AgCo2Cu2Ni (space group Cm, no. 8), 2 + 2 superlattice by PBEsol => ΔE_f 0.18 eV/atom